r²SCAN+rVV10 run on rhombohedral PuAg₃Br₈ [#166] finished: magnitude of the spin contribution to the plutonium magnetic moment in the presence of SOC = 3.88 Bohr magnetons, magnitude of the spin contribution to the bromine magnetic moment in the presence of SOC = 0.09 Bohr magnetons, total spin mag. moment incl. SO coupling = 2.89 μB per formula unit
r²SCAN+rVV10 run on SrIr [R-3m] finished: magnitude of the spin contribution to the iridium magnetic moment in the presence of SOC = 0.54 Bohr magnetons
r²SCAN+rVV10 run on rhombohedral PaOIBr [#160] finished: magnitude of the spin contribution to the protactinium magnetic moment in the presence of SOC = 0.58 Bohr magnetons, total spin mag. moment incl. SO coupling = 0.94 μB per formula unit
r²SCAN+rVV10 run on monoclinic GdSbBr₆ [#5] finished: magnitude of the spin contribution to the gadolinium magnetic moment in the presence of SOC = 6.95 Bohr magnetons, total spin mag. moment incl. SO coupling = 6.98 μB per formula unit
DFT-r2SCAN run on monoclinic CoNiBi₂O₆ [#14] finished: magnitude of the spin contribution to the nickel magnetic moment in the presence of SOC = 1.52 Bohr magnetons, total spin mag. moment incl. SO coupling = 1.29 μB per formula unit
DFT-r2SCAN run on tetragonal IrNi [#141] finished: magnitude of the spin contribution to the nickel magnetic moment in the presence of SOC = 0.01 Bohr magnetons
r²SCAN+rVV10 run on KHg2NpBr8 [P-1] finished: magnitude of the spin contribution to the neptunium magnetic moment in the presence of SOC = 3.62 Bohr magnetons, total spin mag. moment incl. SO coupling = 3.88 μB per formula unit
r²SCAN+rVV10 run on triclinic USeCl [#2] finished: magnitude of the spin contribution to the uranium magnetic moment in the presence of SOC = 2.58 Bohr magnetons, total spin mag. moment incl. SO coupling = 2.89 μB per formula unit
r²SCAN+U+rVV10 run on KHgCoCl6 [C2] finished: magnitude of the spin contribution to the cobalt magnetic moment in the presence of SOC = 2.84 Bohr magnetons